We ran r2SCAN on MoP (P6̄m2, no. 187) (WC-type structure, in shear on (0001) along [2-1-10], other stresses relaxed) and found that its stiffness of the softest long-wavelength acoustic wave (at 14% shear strain) is 93.6 GPa and its stiffness of the softest long-wavelength acoustic wave (at 21% shear strain) is 6.9 GPa.